Simulation summary

| crystal | symmetry | system | theory | result |
|---|---|---|---|---|
| O₆PdSe₂(001) | No. 14 | terminated by half a layer of O, with half a layer of O and Se beneath, from the bulk band edges | HSE | CBM depth below vacuum 5.55 eV |
| Ag₂Cu₂O₆Te(010) | No. 12 | AgCuO₂-terminated, with TeO₂ beneath, from the bulk band edges | HSE | CBM depth below vacuum 4.01 eV |
| CaCl₂·6H₂O(10-11) | No. 150 | H-terminated, with HO (out of HO₂), H, H, O and H beneath, from the bulk band edges | r2SCAN+rVV10 | CBM depth below vacuum 1.40 eV |
| O₆ScY₃ | No. 148 | neutral Sc vacancy defect, 3a position, fractional coordinates 0, 0, 0, scandium-rich environment | r²SCAN | E_f (unrelaxed) 15.50 eV; total moment difference (final − initial) 1 Bohr magnetons |
| Ti(CO₃)₂ (titanium(IV) carbonate) | No. 14 | (001) facet, terminated by half a layer of O, with C, 2 O, Ti, 2 O, C and 2 O beneath | r²SCAN | O surface-atom displacement along the outward normal, referenced to the slab center -0.19 Å |
| CdSnAsP | I212121 | (001) surface, ending in half a plane of As over Sn, from the bulk band edges | r2SCAN+rVV10 | CBM depth below vacuum 4.77 eV |
| ordered Hf₀.₅Zr₀.₅O₂ | No. 7 | W-vacancy pair (W_Hf–Vac_O), ordered alloy structure | PBE0 | pair binding energy ((W_Hf–Vac_O) (q = +4) formed from W_Hf (q = +2) + Vac_O (q = +2), isolated defects minus complex) 0.18 eV; pair binding energy ((W_Hf–Vac_O) (q = +3) formed from W_Hf (q = +1) + Vac_O (q = +2), isolated defects minus complex) 0.25 eV; pair binding energy ((W_Hf–Vac_O) (q = +2) formed from W_Hf (q = 0) + Vac_O (q = +2), isolated defects minus complex) 0.44 eV; pair binding energy ((W_Hf–Vac_O) (q = +1) formed from W_Hf (q = 0) + Vac_O (q = +1), isolated defects minus complex) 0.79 eV; pair binding energy ((W_Hf–Vac_O) (q = 0) formed from W_Hf (q = 0) + Vac_O (q = 0), isolated defects minus complex) 0.87 eV; pair binding energy ((W_Hf–Vac_O) (q = -2) formed from W_Hf (q = -2) + Vac_O (q = 0), isolated defects minus complex) 1.52 eV |
| CaCu₀.₂₅Au₀.₇₅In₂ | No. 63 | random alloy | r²SCAN | enthalpy of mixing 2.0 meV per atom; Ω (regular solution model) 0.042 eV per shared site; crystal density 7.73 g/cc; relative volume deviation from Vegard's law 0.1 % |